Simulation summary

When hexagonal SmFe4Co (space group P-6m2) is calculated with r²SCAN, the bulk modulus is 125 GPa.
When monoclinic Pb2CdTeO6 (space group C2/c) is calculated with r²SCAN+rVV10, the density is 8.95 g/cm³, the energy above competing phases is -6 meV/atom and the cohesive energy is 4.05 eV/atom. Measurements on Pb2CdTeO6 (monoclinic) find a density of 8.932 g/cm³ (calculated from X-ray cell).
When the point defect Br(i) in monoclinic CoNi3Si4 (space group P2_1/m) is calculated with r²SCAN, the volume that one added Br atom takes up is 30.7 Å³ and the change of the cell's net moment with one Br atom added is 0.00 μB.
When orthorhombic BaPd2Ga (space group Pmmn) is calculated with r²SCAN+rVV10, the volume is 23.2 Å³ per atom.
We ran r²SCANh on triclinic ordered CdGa0.875Al0.125PS (space group P1) and found that its computed band gap is 2.35 eV.
We ran HSE on Y2Ge3O9 (space group P63/mcm) and found that its computed band gap is 5.38 eV.
When interstitial N in Cd5TeSe4 (space group P3m1) is calculated with r²SCAN+rVV10, the binding energy of one added N atom is -3.29 eV, the volume that one added N atom takes up is -7.2 Å³ and the change of the cell's net moment with one N atom added is 1 μB.
We ran r²SCAN on orthorhombic YFeSi2 (space group Cmcm) and found that its formation energy is -0.60 eV per atom.
We ran r²SCAN+rVV10 on vacancy-ordered double perovskite Rb2TiCl6 (space group Fm-3m) and found that its density is 3.00 g/cm³, its energy above competing phases is -123 meV/atom and its cohesive energy is 3.80 eV/atom. Measurements on Rb2TiCl6 (Fm-3m) find a density of 2.92 g/cm³ (298 K).
We ran HSE06 with spin-orbit coupling where it matters, at 300 K on rhombohedral AgIrS2 (space group R-3m) and found that its density-of-states mass of the holes in HSE06 is 3.59 mₑ.
We ran r²SCAN+U (on a learned potential's structures, which DFT didn't relax again where its forces were small, with any size correction from that potential's own relaxations) on monoclinic ZnNi4O5 (space group C2/m) (remark: here with no correction for the supercell's size) and found that its migration barrier for O by vacancies along the easiest path is 2.12 eV.
We ran r²SCAN on the (10-110) surface of Dy5Se4 (space group R-3m) (remark: on (1 0 −1 10), next to Dy) and found that its barrier to splitting adsorbed H2 in r2SCAN is 0.02 eV, its energy of H2's fragments side by side in r2SCAN is -1.77 eV and its transition-state energy for splitting H2 in r2SCAN is -0.14 eV.
When Mg3TiV16O36 (space group P1) is calculated with r²SCAN+U, the volume is 11.4 Å³ per atom.
We ran r²SCAN on triclinic Ti7Nb8PdC16 (space group P-1) and found that its shear modulus is 182 GPa and its Young's modulus is 449 GPa.
When the (1 0 0) face of pyrite-type RuSe2 is calculated with r²SCAN+rVV10, the ionization energy is 5.20 eV.
We ran r²SCAN on Ti2AlC MAX phase (space group P63/mmc) and found that its energy of the cheapest swap of two unlike atoms is 3.07 eV.
We ran r²SCAN+U on monoclinic Y8ZnNi3F32 (space group C2/m) (remark: the magnetic order is undecided) and found that its magnetic moment is 0.05 μB per atom.
We ran r²SCAN on the (2 1 0) face of orthorhombic MgNiAl4 (space group Pmma) (spin-unpolarized) and found that its surface energy is 1.19 J/m².
We ran r²SCAN on Co16Ru47Hg (space group Cm) and found that its bulk modulus is 282 GPa.
We ran r²SCAN+D4 on AlGeSe (space group R-3m) and found that its volume is 24.3 Å³ per atom.
We ran HSE on monoclinic Rb2Zn3F8 (space group C2/m) and found that its computed band gap is 6.59 eV.
We ran r²SCAN on orthorhombic NaPtGe (space group Pnma) and found that its bulk modulus is 89 GPa.
When hexagonal Lu3Th (space group P6_3/mmc) is calculated with r²SCAN, the density is 10.39 g/cm³, the energy above competing phases is 47 meV/atom, the cohesive energy is 4.69 eV/atom and the states at Fermi level is 1.12 per eV per atom.
When monoclinic CuCdGaS3 (space group Cm) is calculated with r²SCAN, the shear modulus is 28 GPa and the Young's modulus is 74 GPa.